Computed values

We ran PET-OMAD-S (machine-learned potential) on Mg4SnGeO8 (F-43m) and found that its aggregate shear-wave velocity VS is 4.428 km/s and its θD from elastic constants is 664.0 K. We ran PBEsol on BaYAgS3 (Cmcm) and found that its aggregate shear-wave velocity VS is 2.421 km/s and its θD from elastic constants is 281.1 K. We ran PET-OMAD-S (machine-learned potential) on ordered Ba0.5Sr0.5Ag2GeSi (#38) and found that its aggregate shear-wave velocity VS is 2.389 km/s and its θD from elastic constants is 287.5 K. We ran PET-MAD-S 1.6 (machine-learned potential) on Sc2Rb2F4Br3Cl (#107) and found that its aggregate shear-wave velocity VS is 2.567 km/s and its θD from elastic constants is 291.6 K.